| Compound | Case | Method | Remark | Defect transition level above the valence band of Al0.25Ga0.75N for charge +2 → +1, without lattice relaxation after the transition [eV] | Energy gained by relaxing the defect in charge state +1 from the geometry of charge state +2 [eV] | Defect transition level above the valence band of Al0.25Ga0.75N for charge +1 → +2, without lattice relaxation after the transition [eV] | Energy gained by relaxing the defect in charge state +2 from the geometry of charge state +1 [eV] | Offset ΔQ of the potential energy minima in the configuration coordinate diagram, +2/+1 [amu^½ Å] |
|---|---|---|---|---|---|---|---|---|
| an O vacancy near the interface of Al2O3 on Al0.25Ga0.75N(0001) | 1.7 Å into the amorphous Al2O3 from interface 2, the N face, (000-1), of Al0.25Ga0.75N against Al2O3, at a site bonded to 3 Al | DFT-HSE06 | one site in one model; a metastable level; a lower structure may be missing; this method missed its lab check; includes rebonding | 4.01 | 1.06 | 0.82 | 2.13 | 6.9 |